At the r2SCAN+rVV10 level, Ba1 S3 Sr1 Zn1 in Pnma shows a density of states effective mass for electrons of 0.55 m0, a conduction band effective density of states N_c at 300 K of 1e+19 cm⁻³, a splitting between the lowest and second-lowest conduction bands of 0.13 eV, a valence-band hole effective mass of 1.3 m0, a hole DOS mass m_dh of 1.9 m0 and a 300 K effective density of valence-band states N_V of 6.5e+19 cm⁻³. At the r2SCAN+U level, KFe3(HAsO4)2(AsO4)2 in C2/c shows a density of states effective mass for electrons of 14 m0, a conduction band effective density of states N_c at 300 K of 1.4e+21 cm⁻³, a spacing of the two lowest conduction bands in the spin channel of the CBM of 0.04 eV, a valence-band hole effective mass of 16 m0, a hole DOS mass m_dh of 8.5 m0 and a 300 K effective density of valence-band states N_V of 6.2e+20 cm⁻³. At the r2SCAN+rVV10 level, Se4 Sn2 Sr1 in Pnma shows a density of states effective mass for electrons of 1.5 m0, a conduction band effective density of states N_c at 300 K of 4.6e+19 cm⁻³, a splitting between the lowest and second-lowest conduction bands of 0.00 eV, a valence-band hole effective mass of 1.1 m0, a hole DOS mass m_dh of 1.2 m0 and a 300 K effective density of valence-band states N_V of 3.4e+19 cm⁻³. At the r2SCAN+rVV10 level, Cd1 Cl6 Na2 Pd1 in P1 shows a density of states effective mass for electrons of 8.0 m0, a conduction band effective density of states N_c at 300 K of 5.7e+20 cm⁻³, a splitting between the lowest and second-lowest conduction bands of 2.60 eV, a valence-band hole effective mass of 3.0 m0, a hole DOS mass m_dh of 3.2 m0 and a 300 K effective density of valence-band states N_V of 1.4e+20 cm⁻³. At the DFT (r2SCAN) level, Ag1 F6 Li1 Si1 in P3̄1c shows a density of states effective mass for electrons of 0.66 m0, a conduction band effective density of states N_c at 300 K of 1.3e+19 cm⁻³, a splitting between the lowest and second-lowest conduction bands of 1.07 eV, a valence-band hole effective mass of 5.7 m0, a hole DOS mass m_dh of 26 m0 and a 300 K effective density of valence-band states N_V of 3.4e+21 cm⁻³. According to DFT (r2SCAN), H7 K3 Mg2 in I4/mmm has a density of states effective mass for electrons of 1.9 m0, a conduction band effective density of states N_c at 300 K of 6.6e+19 cm⁻³, a splitting between the lowest and second-lowest conduction bands of 0.60 eV, a valence-band hole effective mass of 1.2 m0, a hole DOS mass m_dh of 2.5 m0 and a 300 K effective density of valence-band states N_V of 9.7e+19 cm⁻³. According to r2SCAN+rVV10, Al2 Co1 Se4 in R3̄m has a density of states effective mass for electrons of 4.6 m0, a conduction band effective density of states N_c at 300 K of 2.4e+20 cm⁻³, a spacing of the two lowest conduction bands in the spin channel of the CBM of 0.04 eV, a valence-band hole effective mass of 1.2 m0, a hole DOS mass m_dh of 2.0 m0 and a 300 K effective density of valence-band states N_V of 7.1e+19 cm⁻³. At the r2SCAN+rVV10 level, Br8 Cd1 Ge3 in R3̄m shows a density of states effective mass for electrons of 0.61 m0, a conduction band effective density of states N_c at 300 K of 1.2e+19 cm⁻³, a splitting between the lowest and second-lowest conduction bands of 0.45 eV, a valence-band hole effective mass of 2.1 m0, a hole DOS mass m_dh of 8.4 m0 and a 300 K effective density of valence-band states N_V of 6.1e+20 cm⁻³. According to DFT (r2SCAN), Mg2 S8 V1 Y3 in R3̄m has a density of states effective mass for electrons of 2.5 m0, a conduction band effective density of states N_c at 300 K of 1e+20 cm⁻³, a spacing of the two lowest conduction bands in the spin channel of the CBM of 1.00 eV, a valence-band hole effective mass of 7.7 m0, a hole DOS mass m_dh of 6.7 m0 and a 300 K effective density of valence-band states N_V of 4.3e+20 cm⁻³. At the r2SCAN+U level, Ba1 Mo1 O8 V2 in C2/m shows a density of states effective mass for electrons of 11 m0, a conduction band effective density of states N_c at 300 K of 9.2e+20 cm⁻³, a spacing of the two lowest conduction bands in the spin channel of the CBM of 0.62 eV, a valence-band hole effective mass of 4.6 m0, a hole DOS mass m_dh of 11 m0 and a 300 K effective density of valence-band states N_V of 8.8e+20 cm⁻³. According to r2SCAN+rVV10, BaLaAlS4 in P21/m has a density of states effective mass for electrons of 0.74 m0, a conduction band effective density of states N_c at 300 K of 1.6e+19 cm⁻³, a splitting between the lowest and second-lowest conduction bands of 0.94 eV, a valence-band hole effective mass of 0.75 m0, a hole DOS mass m_dh of 1.7 m0 and a 300 K effective density of valence-band states N_V of 5.5e+19 cm⁻³. According to r2SCAN+rVV10, C4H12F6N2Si in C2/c has a density of states effective mass for electrons of 1.2 m0, a conduction band effective density of states N_c at 300 K of 3.3e+19 cm⁻³, a splitting between the lowest and second-lowest conduction bands of 0.66 eV, a hole DOS mass m_dh of 39 m0, a 300 K effective density of valence-band states N_V of 6e+21 cm⁻³ and an E(VB) − E(VB−1) of 0.00 eV. At the DFT (r2SCAN) level, As1 Br1 Na6 O5 in F4̄3m shows a density of states effective mass for electrons of 0.42 m0, a conduction band effective density of states N_c at 300 K of 6.7e+18 cm⁻³, a splitting between the lowest and second-lowest conduction bands of 2.93 eV and an E(VB) − E(VB−1) of 0.00 eV. At the DFT (r2SCAN) level, F6 Mg1 Si1 in P3̄1c shows a density of states effective mass for electrons of 0.55 m0, a conduction band effective density of states N_c at 300 K of 1e+19 cm⁻³, a splitting between the lowest and second-lowest conduction bands of 1.96 eV, a valence-band hole effective mass of 15 m0, a hole DOS mass m_dh of 28 m0 and a 300 K effective density of valence-band states N_V of 3.7e+21 cm⁻³. According to DFT (r2SCAN), AcNpO4(OH)2 in P-1 has a density of states effective mass for electrons of 44 m0, a conduction band effective density of states N_c at 300 K of 7.3e+21 cm⁻³, a splitting between the lowest and second-lowest conduction bands of 0.55 eV, a valence-band hole effective mass of 3.3 m0, a hole DOS mass m_dh of 3.9 m0 and a 300 K effective density of valence-band states N_V of 1.9e+20 cm⁻³. At the r2SCAN+rVV10 level, Ca1 Na2 Se4 Zn2 in C2/m shows a density of states effective mass for electrons of 0.23 m0, a conduction band effective density of states N_c at 300 K of 2.7e+18 cm⁻³, a splitting between the lowest and second-lowest conduction bands of 0.41 eV, a valence-band hole effective mass of 0.72 m0, a hole DOS mass m_dh of 2.5 m0 and a 300 K effective density of valence-band states N_V of 9.8e+19 cm⁻³.